Computed values

Formula, Case, Theory, Remark, "net spin moment, q = -2 [Bohr magnetons]", "d(O–Si), shortest bond of the O atom, q = -2 [Å]", IAO partial charge on O (charge state -2) [e]
interstitial O near the interface of SiO2 on Si(110), "1.2 Å into the Si from interface 2, bonded to 2 Si at charge 0, bonded to 2 Si at charge -2", HSE, one site in one model; its rebonding leaves an atom further out short of a bond, 0.00, 1.692, -0.95